{"compound": "single gas-phase pair of neutral C and Lu atoms", "system": "lowest electronic state found, head-on collision, by centre-of-mass energy", "method": "scalar-relativistic ωB97M-V", "remark": "not checked against measurements", "turning-point distance for a collision energy of 1000 eV [Å]": 0.4334, "turning-point distance for a collision energy of 3000 eV [Å]": 0.2876}
{"compound": "monoclinic (P21/c) HfO2", "system": "clamped to the polar phase's (011) plane at +3% biaxial strain, in its own lowest orientation", "method": "HSE06 on r2SCAN+rVV10 geometries", "remark": "not checked against measurements", "calculated bandgap energy [eV]": 5.8}
{"compound": "C3≡Si• dangling bond near the SiO2/4H-SiC(11-20) interface", "system": "0.8 Å into the 4H-SiC from interface 2, total charge +1, reaction: Si-H + H in a bond of the channel → bare Si + H2", "method": "HSE", "remark": "one path at one site in one model; an end point may not be fully relaxed; a higher saddle may be missing; more than one step, with one saddle converged; this method missed its lab check", "barrier height for the reverse reaction [eV]": 1.16}
{"compound": "polar orthorhombic (Pca21) Hf0.5Zr0.5O2 with Ge on 3.12% of the cation sites and Ti on 3.12% of the cation sites", "system": "stress-free, one quasi-random Hf15Zr15GeTiO64 cell", "method": "DFT-LDA", "remark": "not checked against measurements", "mean electronic dielectric constant": 5.39}
{"compound": "solid Zn2(C10H12NO)2(Et)2 (C10H12NO has SMILES CC(C)N=c1cccccc1[O-])", "system": "molecular crystal, space group P-1, 1 formula unit per primitive cell", "method": "rev-vdW-DF2", "calculated density [g/cm³]": 1.469}
{"compound": "a shorted capacitor of polar (Pca21) Hf0.5Zr0.5O2 (001) between W(110) electrodes", "system": "8 cation planes thick, ordered alloy, bcc W strained to fit the film, abrupt single-domain model, polarization counted from cubic fluorite, with 1/2 O added and 1/2 H added for each outermost cation at its top interface, polarized toward the top interface", "method": "r2SCAN+rVV10", "remark": "not checked against measurements", "top-interface n-type SBH change from its stoichiometric value [eV]": -0.28}
{"compound": "amorphous oxide of In and Zn in the atomic ratio 1:2", "system": "In atom (bonded to 6 O at 2.10 to 2.26 Å), defect-free, quenched sample 1", "method": "LAK on r2SCAN geometries", "remark": "such values missed their lab check, which had only other elements; a learned potential made the glass", "QCC C_Q for In-115 [MHz]": -149}
{"compound": "CaNi2Si2", "space_group": "I4/mmm", "system": "r2SCAN structure", "method": "HSE06 + Boltzmann transport with a constant mean free path", "remark": "the same calculation in r2SCAN missed its lab check", "apparent carrier density 1/(e·abs(⟨R_H⟩)) at 295 K [×10²² cm⁻³]": 13.9, "Hall mobility per nm of mean free path at 295 K [cm²/(V s)]": 0.479}
{"compound": "gas-phase reaction MoCl2(OH)3 → MoCl2(OH)2 + OH", "method": "PBE0-D3(BJ)", "reactant Mo-O distance to the leaving group [Å]": 1.856, "cumulative Wiberg-Mayer bond order of the leaving ligand to the remaining fragment": 1.03, "relaxed bond stiffness (inverse compliance) of the bond being cleaved [N/m]": 419, "q_Bader(LG), reactant (LG = leaving group) [e]": -0.45, "electronic dissociation energy to unrelaxed fragments [kJ/mol]": 396}
{"compound": "hexagonal CaRh6As4", "space_group": "P-6m2", "system": "r2SCAN structure", "method": "HSE", "specific Sharvin conductance, (0001) plane [×10¹⁵ S/m²]": 0.416, "specific Sharvin conductance, (10-10) plane [×10¹⁵ S/m²]": 0.378, "specific Sharvin conductance, (11-20) plane [×10¹⁵ S/m²]": 0.386, "specific Sharvin conductance, (10-11) plane [×10¹⁵ S/m²]": 0.395}
{"compound": "oxygen vacancy in amorphous indium–gallium–zinc oxide (In:Ga:Zn atomic ratio 1:4:1)", "system": "174-atom sample no. 8", "method": "DD-PBE0 + transition-state theory with r2SCAN prefactors", "remark": "a learned potential made the glass; not checked against measurements", "log10 defect diffusivity (cm²/s), 100 °C, E_F at conduction band minimum, trapping at q = 0": -34.6, "log10 defect diffusivity (cm²/s), 200 °C, E_F at conduction band minimum, trapping at q = 0": -27.4, "log10 defect diffusivity (cm²/s), 300 °C, E_F at conduction band minimum, trapping at q = 0": -22.6, "log10 defect diffusivity (cm²/s), 400 °C, E_F at conduction band minimum, trapping at q = 0": -19.2}
{"compound": "Na atom dissolved interstitially in amorphous Zn2SiO4", "system": "Fermi level at mid-gap", "method": "HSE06 on r2SCAN geometries", "remark": "not checked against measurements; a learned potential made the glass", "q of the most stable charge state [e]": 1}
{"compound": "gas-phase dissociation BMe2(StBu) → BMe(StBu) + CH3", "method": "ωB97M-V//ωB97X-D3(BJ)", "remark": "not checked against measurements", "energy required to break the bond at T = 0 K [eV]": 4.26}
{"compound": "otherwise clean Si(001)-2x1 strained in plane by +3.0%", "system": "reaction H* + H* → H2(g) (recombinative desorption) at neighbouring atoms of two dimers in one row (Si-H and Si-H), 2.51 nm² cell", "method": "HSE06-D3(BJ)//r2SCAN+rVV10", "remark": "not checked against measurements; a bare dimer is flat rather than buckled in some state; on this stretched face a flat dimer may be lower", "energy change of reaction, final state = separated products [eV]": 1.99, "reaction energy ΔE before by-product desorption, products adsorbed [eV]": 1.98, "product desorption energy [eV]": 0.01}
{"compound": "CuAu-I ordered In0.5Ga0.5As", "space_group": "P-4m2", "system": "point defect O_As, In and Ga in alternate (001) planes (the real alloy is mostly random), charge +1, Cs symmetry, local vibrational mode: the highest of 2, mainly a stretch of Ga-O", "method": "HSE06 at r2SCAN's lattice", "harmonic wavenumber for a supercell of 64 lattice sites with single-k-point sampling [cm⁻¹]": 454}
{"compound": "Ba-substituted perovskite SrTiO3 (4 Ba on Sr sites per 8 formula units)", "system": "one quasi-random cell, (111) film at +2% biaxial strain, space group Cc, pseudocubic axes a ≤ b ≤ c, single domain at 0 K and fixed strain", "method": "r2SCAN+rVV10 with PBEsol's Born charges and ε∞", "remark": "this method missed its lab check; for one orientation of the dopants; the cell is polar, so this may be a frozen ferroelectric's response; omits the quantum motion that keeps real SrTiO3 non-polar", "through-thickness large-signal dielectric constant κ for a ±1 MV/cm field swing": 54.4, "induced polarization along the film normal at E = 1 MV/cm (stiffer bias polarity) [μC cm⁻²]": 4.72, "ESD (1 MV/cm, field normal to film, stiffer sense) [J/cm³]": 2.37}